1. Na2Ge2BiSbTe6 in Cm: HSE06 (remark: doubtful: it includes the strain energy of another functional's geometry) ΔH_mix relative to NaGeBiTe3 (P3m1) and NaGeSbTe3 (P3m1) 0.604 meV per atom